Computed values

With PW91, we obtain for the (11-20) NbGeCSi surface (space group P3m1) (3.7 Å film) (remark: doubtful) an average DOS within approximately ±0.2 eV of the Fermi level of 0.600 states/eV per atom.